{"compound": "In4SnGeS2", "space_group": "I-4", "method": "WC", "remark": "doubtful: it includes the strain energy of another functional's geometry", "excess enthalpy over a mechanical mixture of I-42d In2SnS and I-42d In2GeS [meV per atom]": 5.999}